Calculated properties

Sc3In2Te6 in C2/m, (010) surface, 12.3 Å film / DFT (PBEsol) / work function: 4.91 eV
MnNi2, (001)-oriented slab, ~11 Å thick ({100} of the parent cubic lattice), outermost Mn replaced by Fe / hybrid DFT (HSE06) / density of states within about 0.2 eV of the Fermi level: 0.324 states/eV per atom / spin polarisation near the Fermi level: -28.09 % / largest spin moment on one atom: 3.861 μB
ordered In0.8Al0.2As0.6Sb0.4 in R3m, rhombohedral / hybrid DFT (HSE06) / density of states within about 0.4 eV of the Fermi level: 0.037 states/eV per atom
SrInAlGe2 in P3m1, trigonal, (11-20) facet, 6.5 Å thick film / DFT (PBEsol) / calculated band gap: 0.00 eV
Y6Rh5Ga in Immm, orthorhombic / DFT (PBEsol) / bulk modulus: 111 GPa
VPd in P4/nmm / DFT (PBEsol) / formation energy: -0.19 eV per atom
PtVMoSe6 in Cm, sheet, 1 layer / r2SCAN+rVV10 / mean distance to the nearest neighbour: 2.482 Å / height between the outermost atoms: 3.599 Å / lattice constant a: 3.340 Å / lattice constant b: 18.26 Å
K3InBr4 in I4/mmm, neutral In vacancy, 32-atom cell / DFT (r2SCAN) / calculated widest gap near the Fermi level: 1.928 eV / calculated gap between filled and empty levels: 0.375 eV
UV2O6 in P-31m, trigonal, substitutional Nb on the vanadium site, Nb doping level: 16.7% / DFT (PBEsol) (remark: doubtful) / density of states within about 0.4 eV of the Fermi level: 0.676 states/eV per atom / spin polarisation near the Fermi level: 81.99 %
Sr3IrN3 in P6_3/m, hexagonal, (0001) facet, 13.1 Å thick film / DFT (r2SCAN) / mean distance to the nearest neighbour: 2.201 Å / distance between the film's outermost nuclei: 10.52 Å / shortest distance between two atoms: 1.853 Å
Sn2Si5CGe6 in P1, triclinic, neutral Si interstitial, supercell of 28 atoms / GFN1-xTB (tight binding) / calculated gap between filled and empty levels: 0.000 eV
LaTiAlGe2 in I-4m2, tetragonal / DFT (PBEsol) / elastic constant C33: 148.9 GPa / elastic constant C44: 44.94 GPa / Poisson's ratio (Hill average): 0.266 / longitudinal speed of sound in a polycrystal: 5.170 km/s / transverse speed of sound in a polycrystal: 2.917 km/s / elastic Debye temperature: 357.6 K
ZrCu9In2 in R-3m, neutral In vacancy, 36-atom cell / WC / density of states within about 0.4 eV of the Fermi level: 0.455 states/eV per atom
Be3Nb in R-3m, rhombohedral, substitutional W on the Nb site (16-fold site), 1 out of 12 / SevenNet-0 (machine-learned potential) / substitution energy: -0.54 eV
BaCa3Mg4P4H4 in I4mm / hybrid DFT (HSE06) / density: 2.685 g/cm³ / mean distance to the nearest neighbour: 2.464 Å / lattice constant a: 5.865 Å / lattice constant c: 17.36 Å / mean distance from Ba to its 4 nearest neighbours: 2.606 Å / mean distance from Ca to its 4 nearest neighbours: 2.352 Å
In3Bi3S8 in R-3m, rhombohedral / DFT (LDA) (remark: doubtful: it includes the strain energy of another functional's geometry) / formation energy: -0.52 eV per atom